formula; space group; system; method; remark; result
Li₄FeSbO₆; C2, #5; -; r²SCAN+U; without LO-TO splitting; top optical phonon 649 cm⁻¹
HfSnS₃(101) surface; Pnma, #62; -; r²SCAN+rVV10; -; surface energy 0.29 J/m²
SrCa₃O₄; Pm-3m, #221; -; r²SCAN; -; static permittivity 18.2
Sc₂SBr₂; R-3m, #166; -; rev-vdW-DF2; -; volume 22.6 Å³ per atom
CaCrO3; Pnma; u: 2.7, j: 0.47, bands: r2scan, kelvin: 600; r²SCAN+DMFT on the frontier bands at 600 K with U = 2.7 eV and J = 0.47 eV, paramagnetic; -; "paramagnet's gap by DMFT on the frontier bands 0.0 eV; paramagnet's lasting local moment along one axis by DMFT on the frontier bands 1.8 μB"
Ti4SiN3; P63/mmc; -; r²SCAN; -; phonon-limited resistivity at 300 K along the best direction in r2SCAN 35.73 μΩ cm
AuSb; P6₃/mmc, #194; spin-orbit: if heavy; the Boltzmann equation for a metal (on r²SCAN's electron-phonon coupling, with PBEsol's spin-orbit correction); -; "phonon-limited resistivity at 300 K in r2SCAN, with any correction for spin-orbit coupling 20.20 μΩ cm; phonon-limited resistivity at 300 K along the best direction in r2SCAN, with any correction for spin-orbit coupling 20.07 μΩ cm; ratio of the highest to the lowest resistivity by direction in r2SCAN, with any correction for spin-orbit coupling 1.02; mean free path of electrons at 300 K in r2SCAN, with any correction for spin-orbit coupling 5.6 nm; Drude lifetime of the electrons at 300 K 4.59 fs; resistivity at 300 K of a square wire 8 nm wide in r2SCAN, with any correction for spin-orbit coupling 33.9 μΩ cm"
Ba₇Pd₅; C2/m, #12; -; linear response in r²SCAN; -; electron-phonon coupling λ in r2SCAN, with any correction for spin-orbit coupling 0.26
Zr₂Co₂Zn; P4/mbm, #127; -; r²SCAN+rVV10; -; "spin polarisation of the current, negative for the minority spin 0.00 %; root-mean-square Fermi velocity 2.75 10⁵ m/s; lowest plasma frequency of any direction 2.35 eV; resistivity times mean free path 21.0 10⁻¹⁶ Ω m²; resistivity times mean free path, along the best axis 16.1 10⁻¹⁶ Ω m²; resistivity times mean free path, along the worst axis 24.8 10⁻¹⁶ Ω m²"
Sc₄ZrN₄; C2/m, #12; -; r²SCAN; -; resistivity at 300 K of a square wire 8 nm wide in r2SCAN 30.7 μΩ cm
CaMgTl(30-32) surface; P-62m, #189; -; r²SCAN; -; surface energy 0.77 J/m²
InGa2AlO6; C2/c; -; DD-RSH-CAM with spin-orbit coupling; -; calculated excess of the least direct gap over the band gap by DD-RSH-CAM 0.04 eV
pyrochlore Lu₂V₂O₇(331) surface; Fd-3m, #227; -; r²SCAN; -; surface energy 1.11 J/m²
CuNpS₂; P2₁/c, #14; -; r²SCAN; -; "largest atomic moment 3.67 μB; magnetisation 0.59 T; lead of parallel spins over the best other order 1 meV per magnetic atom"
Mg2HgSe3; Cc; temperature: 300; GGA-PBEsol; -; "mean lattice thermal conductivity with one isotope of each element at 300 K by the Boltzmann equation in PBEsol 1.42 W/(m K); share of the heat-carrying phonons' scattering that is by four-phonon collisions at 300 K by the Boltzmann equation in PBEsol 27.0 %; free path beyond which half of the heat is carried at 300 K by the Boltzmann equation in PBEsol 63.7 nm"
double perovskite Ba₂LuTaO₆; -; -; r²SCAN+U; -; "shear modulus 96.7 GPa; Young's modulus 241 GPa"
CsMoO₂F₃(101) surface; Imma, #74; -; r²SCAN; perhaps lowered by a distortion; surface energy 0.21 J/m²
Cu₂InGaSeS₃; P1, #1; -; HSE; -; calculated band gap 1.50 eV
V5B6; Cmmm; -; r²SCAN; -; energy of formation -0.89 eV per atom
Ag₆MoCl₁₂; R-3, #148; -; r²SCAN, with independent particles; -; "film's extinction coefficient k at 248 nm 0.45; film's refractive index n at 248 nm 2.08"
BaCoTeO₆; P312, #149; gap: own, wavelength: 589, thickness: 500; r²SCAN+U+rVV10 with independent particles and r²SCAN+U+rVV10's gap, where absorption reaches 1 per μm; -; photon energy at which absorption reaches 1 per μm 1.94 eV
Bi₂₄O₃₃(PO₄)₂; P222, #16; -; r²SCAN; -; static permittivity 46.1
ScTi₂Al₅; P4/mmm, #123; -; r²SCAN; -; "shear modulus 75 GPa; Young's modulus 181 GPa"
Rb₂NiP₂; Cmcm, #63; -; HSE; -; "calculated least direct gap 2.00 eV; calculated band gap with spin-orbit coupling 1.87 eV"